{"formula": "Si2H6/r-SnO2(110) (clean)", "case": "coverage 0.78 per nm², reacted: split into 2 × SiH3 (on O), 1 Si-Si bond opened", "xc": "r2SCAN+rVV10", "remark": "not checked against measurements; electrons probably enter the slab's conduction band, so it's sensitive to the cell and method; depends on the slab's thickness; other products may be lower", "reactive adsorption energy from the gas (negative if exothermic) [eV]": -3.94}
{"formula": "HfZrO4", "sg": "Pc", "case": "La on Zr's site, polar orthorhombic phase, Hf and Zr in alternate (001) planes, charge +2, spin 3/2, about C1 symmetry, nucleus: Hf with 7 O at 2.02 to 2.32 Å, 5.11 Å from the atom with the most spin", "xc": "HSE", "remark": "a lower, rearranged state exists; the ground state is unsure; the defect's images may have set the spin's place; the isotropic part lacks core polarization", "isotropic ¹⁷⁷Hf hyperfine coupling a [MHz]": -8.67, "axial ¹⁷⁷Hf hyperfine coupling b (A∥ = a + 2b) [MHz]": -0.35}
{"formula": "a shorted capacitor of polar (Pca21) ZrO2 (001) between B-ended ZrB2(0001) electrodes", "case": "8 cation planes thick, AlB2-type ZrB2 strained to fit the film, abrupt single-domain model, polarization counted from cubic fluorite", "xc": "LDA on r2SCAN+rVV10 geometries", "remark": "not checked against measurements", "out-of-plane electric field in the film (negative if it opposes the polarization) [MV/cm]": 0.6}
{"formula": "F on O's site in amorphous In-Ga-Zn oxide (In:Ga:Zn = 1:1:2)", "case": "at an O site originally bonded to Ga at 1.79 Å, Ga at 1.85 Å, Zn at 1.94 Å", "xc": "HSE06 (relaxed in HSE06)", "remark": "a learned potential made the glass; not checked against measurements; one site in one model", "transition level below conduction band (+1/-1) [eV]": -0.70}
{"formula": "beta-N4Si3", "case": "oxygen replacing nitrogen, 3-coordinate N site, mean N–Si bond length 1.74 Å, spin-only moments 1 μB (charge -2) and 0 μB (charge -3), charge -3 in a higher-lying local minimum", "xc": "DD-r2SCAN", "remark": "it has rearranged away from the named sites; one charge is never the lowest (negative U); such values missed their lab check", "emission width at 0 K (hole capture at charge -3) [eV]": 0.65}
{"formula": "SiH4 on the chlorinated rutile TiO2(110) surface carrying 2.6 terminal and 2.6 bridging Cl atoms per nm²", "case": "0.87 intact molecules per nm²", "xc": "r2SCAN+rVV10", "remark": "not checked against measurements; depends on the slab's thickness; at best metastable, as a reacted form is lower in r2SCAN+rVV10", "adsorption energy (negative if bound) [eV]": -0.56}
{"formula": "low-density a-InGaZnO4 (ρ = 5.53 g/cm³)", "case": "O atom (neighbours Ga at 1.82 Å (which has 4 O), Zn at 1.87 Å (4 O), Zn at 1.98 Å (4 O); 2.62 Å from the defect) at interstitial H (charge 0; as H on metal; nearest metals Zn at 1.8 Å, Zn at 1.8 Å, Zn at 3.4 Å, Zn at 3.4 Å and Ga at 3.5 Å)", "xc": "HSE06 on r2SCAN geometries", "remark": "a learned potential made the glass; this form is never the stable one in HSE06", "net s spin on the atom (in its PAW sphere) [electrons]": 0.003, "net p spin on the atom (in its PAW sphere) [electrons]": 0.065}
{"formula": "O vacancy with 2 added H atoms near the monoclinic HfO2(001)/amorphous SiO2 interface", "case": "within monoclinic HfO2, 1.5 Å away from interface no. 1", "xc": "r²SCAN", "remark": "one site in one model; this method missed its lab check", "O-H bond length (charge state +2) [Å]": 0.969, "harmonic O-H stretch wavenumber (charge state +2) [cm-1]": 3703, "anharmonic O-H stretch wavenumber (charge state +2) [cm-1]": 3530, "harmonic O-D stretch wavenumber (charge state +2) [cm-1]": 2695, "anharmonic O-D stretch wavenumber (charge state +2) [cm-1]": 2603}
{"formula": "3C-CSi", "case": "platinum replacing silicon", "xc": "DD-RSH-CAM", "distance from the Pt atom to its nearest neighbour, C (charge +2) [Å]": 1.99, "displacement of the Pt atom from the lattice site (charge +2) [Å]": 0.01, "distance from the Pt atom to its nearest neighbour, C (charge +1) [Å]": 2.01, "displacement of the Pt atom from the lattice site (charge +1) [Å]": 0.01, "distance from the Pt atom to its nearest neighbour, C (charge 0) [Å]": 2.03, "displacement of the Pt atom from the lattice site (charge 0) [Å]": 0.01}
{"formula": "c-Si", "case": "tantalum at a substitutional site, neutral charge state with 1 unpaired electron", "xc": "HSE06 (partly with r2SCAN force constants) + T-matrix and Boltzmann transport", "remark": "the same calculation in r2SCAN missed its lab check; leaves out scattering by the defect's spin or reorientation; rough, as its electronic state depends on the k-points", "lattice thermal conductivity at 300 K (1e17 defects/cm³) [W/(m K)]": 171, "lattice thermal conductivity at 300 K (1e18 defects/cm³) [W/(m K)]": 157, "lattice thermal conductivity at 300 K (1e19 defects/cm³) [W/(m K)]": 116, "lattice thermal conductivity at 300 K (1e20 defects/cm³) [W/(m K)]": 52.6}
{"formula": "gaseous Hf(iPr)(OMe)3", "case": "name: isopropyltrimethoxohafnium", "xc": "ωB97X-D3(BJ)", "Hirshfeld charge on the Hf atom [e]": 0.81, "Hirshfeld charge on the isopropyl ligand [e]": -0.18, "Hirshfeld charge on each methoxo ligand [e]": -0.21}
{"formula": "an isolated pair of neutral He and Br atoms", "case": "lowest electronic state found, relative to the separate atoms", "xc": "scalar-relativistic MP2", "remark": "not checked against measurements", "interaction energy (0.07 Å apart) [eV]": 8451.6, "interaction energy (0.1 Å apart) [eV]": 4951.7, "interaction energy (0.125 Å apart) [eV]": 3448.1, "interaction energy (0.15 Å apart) [eV]": 2504.5, "interaction energy (0.2 Å apart) [eV]": 1431.7, "interaction energy (0.25 Å apart) [eV]": 890.1}
{"formula": "bare Ru(0001)", "case": "reaction Hf(NMe2)4 → C8H23HfN4* + H* (by C-H scission; Hf(NMe2)4 = tetrakis(dimethylamido)hafnium) at a full inhibitor layer of acetylacetone (enol) (bound by Hacac → C5H7O2* + ½ H2; 2.5 per nm²), less one molecule per cell,, 1.57 nm² cell, gas at 10 Pa", "xc": "transition-state theory on r2SCAN+rVV10", "remark": "not checked against measurements; assumes that the H is carried off; with estimated vibrations", "log10 of the net rate per site in s⁻¹, ignoring competing reactions (150 °C)": 0.4, "log10 of the net rate per site in s⁻¹, ignoring competing reactions (250 °C)": -0.9, "log10 of the net rate per site in s⁻¹, ignoring competing reactions (350 °C)": -1.8}
{"formula": "NbP", "sg": "I41md", "case": "free-standing 0.44 nm thick (112) film, 4 atomic layers, unlike faces with the top one Nb-terminated", "xc": "PBEsol on rescaled r2SCAN geometries", "density of states at the Fermi level [states/(eV atom)]": 0.134}
{"formula": "amorphous GaZnO_x (Ga/Zn = 1/2)", "case": "Zn atom (bonded to 4 O; 2.56 Å from the defect) at interstitial H (charge +1; as a hydroxyl; nearest metals Ga at 2.4 Å, Zn at 2.5 Å, Zn at 2.5 Å, Zn at 2.6 Å and Zn at 2.8 Å)", "xc": "HSE06 on r2SCAN geometries", "remark": "such values missed their lab check; a learned potential made the glass; includes a lasting rearrangement of the glass", "quadrupole coupling C_Q of ⁶⁷Zn [MHz]": 19.7}
{"formula": "CHF2CFCF3 + H channel of gas-phase CF3CHFCHF2 dissociation", "case": "parent molecule: 1,1,1,2,3,3-hexafluoropropane", "xc": "PBE0-D3(BJ)//ωB97X-D3(BJ)", "remark": "not checked against measurements", "bond dissociation energy at 0 K [eV]": 4.09}
{"formula": "α-quartz O2Si", "sg": "P3221, trigonal", "case": "carbon replacing oxygen adjacent to a copper interstitial defect, charge 0, spin 1/2, about C1 symmetry, nucleus: C with 2 Si at 1.76 Å and 1 Cu at 1.82 Å, part of the defect and with the most spin", "xc": "PBEsol on HSE06 geometries", "isotropic ¹³C hyperfine coupling a [MHz]": 53.8, "axial ¹³C hyperfine coupling b (A∥ = a + 2b) [MHz]": 53.6, "net spin on the atom (in its Voronoi cell) [electrons]": 0.641}
{"formula": "Zr5InPb3", "sg": "P63/mcm", "case": "r2SCAN structure", "xc": "GGA-PBEsol", "product ρλ of resistivity and mean free path (constant mean free path, along a) [×10⁻¹⁶ Ω m²]": 38.0, "product ρλ of resistivity and mean free path (constant mean free path, along c) [×10⁻¹⁶ Ω m²]": 13.9, "product ρλ of resistivity and mean free path (constant mean free path, from the conductivity's mean over directions) [×10⁻¹⁶ Ω m²]": 24.0}
{"formula": "T-phase (P42/nmc) HfO2 (112) film with 8 layers of metal ions and vacuum on both sides", "case": "indices for (a, b, c) = (3.6, 3.6, 5.2) Å, substitutional NH on O sites, 1 per 36 Å² on each side", "xc": "one-shot HSE06 on r2SCAN+rVV10 orbitals and geometries", "remark": "not checked against measurements; it may have no barrier to the lower form; sensitive to the arrangement of H; only metastable", "change in ionisation energy from the bare film (from the bulk band edge, mean of both faces) [eV]": 1.10}
{"formula": "P21/c Hf0.5Zr0.5O2 co-doped with 3.12% Y and 3.12% Sc on the cation sublattice, charge-compensated by vacancies on 1.56% of O sites", "case": "zero stress, one Hf15Zr15YScO63 special quasirandom structure (SQS)", "xc": "HSE", "remark": "not checked against measurements", "shortest edge of the pseudocubic cell [Å]": 5.153, "middle edge of the pseudocubic cell [Å]": 5.194, "longest edge of the pseudocubic cell [Å]": 5.312}
{"formula": "Al2 cluster on Co(0001)", "case": "lowest-energy 2D structure, lying flat", "xc": "RPBE", "shortest Al-Al distance within the cluster [Å]": 2.68, "shortest distance to a surface Co atom [Å]": 2.39, "net Bader charge on the cluster [e]": 1.46, "net Hirshfeld spin moment on the cluster [μB]": 0.2, "adhesion energy against the free cluster frozen in this shape (positive if bound) [eV]": 5.04}
{"formula": "one Cr atom on free-standing monolayer 1H-WSe2 with O in place of one Se of the upper face", "xc": "RPBE on r2SCAN+rVV10 geometries", "remark": "not checked against measurements; assumes that the spin changes freely", "barrier to pass through the sheet from where it lands (from above) [eV]": 2.00, "barrier to pass through the sheet from where it lands (from below) [eV]": 1.92}
{"formula": "dangling bond on a Ge atom back-bonded to three O atoms near the interface between nitrided GeO2 and Ge(001)", "case": "5.1 Å into the amorphous GeO2 from interface 1, total charge 0, reaction: Ge• + H2 → Ge-H + H", "xc": "RPBE", "remark": "one path at one site in one model; the end was held apart, and is no minimum; not checked against measurements", "reaction energy (final less initial state) [eV]": 1.21}
{"formula": "H at the Rh Σ3 (112)[1-10] symmetric tilt GB (fcc)", "case": "ground-state solute position, one solute per 0.71 nm² of boundary", "xc": "r²SCAN", "shortest H-Rh distance from the solute [Å]": 1.82, "Bader charge of the H solute [e]": -0.12, "Voronoi volume of the H solute [Å³]": 9.5}
{"formula": "hydroxylated α-Al2O3(0001) (15.3 bridging OH per nm²) with adsorbed HO2", "case": "0.73 intact molecules per nm²", "xc": "r2SCAN+rVV10", "shortest hydrogen bond (O-H···O, from the adsorbate's H to the acceptor) [Å]": 1.44, "largest change in O-H bond length on adsorption [Å]": 0.080, "largest change in O-O bond length on adsorption [Å]": -0.002}
{"formula": "O vacancy in the vicinity of the a-SiO2/a-Al2O3 interface", "case": "5.2 Å into the amorphous Al2O3 from interface 1, total charge +1, reaction: H in the O vacancy → the vacancy + H on a nearby anion", "xc": "HISS", "remark": "one path at one site in one model; the products have a lower arrangement; not checked against measurements", "reverse barrier [eV]": 0.39, "reaction energy (final less initial state) [eV]": 3.06}
{"formula": "the gas-phase dissociative electron attachment e⁻ + Ta(NtBu)(NEtMe)2 → Ta(NEtMe)2⁻ + NtBu", "xc": "PBE0-D3(BJ)//ωB97X-D3(BJ)", "remark": "not checked against measurements; a ground state's spin is unsure", "thermochemical threshold energy at 0 K [eV]": 5.76}
{"formula": "cation–anion co-doped tetragonal Hf0.5Zr0.5O2 (P42/nmc) with Al on 3.12% of cation sites and F on 1.56% of anion sites", "case": "zero stress, one Zr16Hf15AlO63F special quasirandom structure (SQS)", "xc": "HSE", "remark": "not checked against measurements; the tetragonal cell is distorted, and is tetragonal only on average", "theoretical band gap (counting any defect levels) [eV]": 5.89}
{"formula": "gaseous AlF(OH)2", "case": "name: fluorodihydroxoaluminium", "xc": "PBE0-D3(BJ)//ωB97X-D3(BJ)", "remark": "not checked against measurements", "vertical ionization energy [eV]": 11.85, "adiabatic ionization energy [eV]": 11.17, "adiabatic electron affinity [eV]": 0.40, "anion vertical detachment energy [eV]": 1.41}
{"formula": "chain-C6 adsorbed on Ir(111)", "case": "chain-C6: a chain of bare carbon atoms", "xc": "rev-vdW-DF2", "shortest bond from adsorbate C to surface Ir [Å]": 2.02, "longest C-C bond length within the adsorbate [Å]": 1.37}
{"formula": "amorphous indium gallium zinc oxide with an atomic ratio of In:Ga:Zn = 3:1:2", "case": "In atom (neighbours O at 2.06, 2.10, 2.11, 2.12 and 2.29 Å; nearest metal Ga at 3.06 Å; 2.41 Å from the defect) at an O vacancy (charge +2; the missing O was bonded to 3 In and 1 Zn; nearest metals In at 2.4 Å, In at 2.5 Å, In at 2.6 Å, Zn at 2.8 Å and In at 3.5 Å)", "xc": "HSE06 on r2SCAN geometries", "remark": "such values missed their lab check, which had only other elements; a learned potential made the glass", "quadrupole coupling C_Q of ¹¹⁵In [MHz]": 329, "field-gradient asymmetry η": 0.56}
{"formula": "SiF4 on the Si-terminated C49-TiSi2(021) surface (a < c < b)", "xc": "detailed balance with unit sticking on rev-vdW-DF2", "remark": "this method missed its lab check on binding energies", "log10 of the desorption rate constant in s⁻¹ (200 °C)": 13.3, "log10 of the desorption rate constant in s⁻¹ (300 °C)": 13.4, "log10 of the desorption rate constant in s⁻¹ (400 °C)": 13.5}